Calculated properties

1. diamond cubic Si in Fd-3m, pair made of a substitutional gold atom and a substitutional boron atom, charge 0, spin 1, about C1 symmetry, nucleus: Si with 4 Si at 2.35 to 2.36 Å, 6.82 Å from the atom with the most spin: HSE06 hybrid DFT (remark: the ground state is unsure) net unpaired spin inside the atomic Voronoi polyhedron 0.034 electrons, site-projected net spin of s character (PAW sphere) 0.003 electrons, atomic p spin population ρ_p (PAW sphere) 0.014 electrons, integrated d spin density inside the atomic PAW sphere 0.001 electrons
2. 4H-SiC in P6₃mc, pair made of interstitial nitrogen and interstitial oxygen, 4H polytype, charge 0, spin 1/2, about Cs symmetry, nucleus: Si with 1 N at 1.72 Å and 3 C at 1.84 to 1.88 Å, 1.72 Å from the atom with the most spin: r2SCAN on HSE06 geometries (remark: this charge is never the stable one) net unpaired spin inside the atomic Voronoi polyhedron -0.001 electrons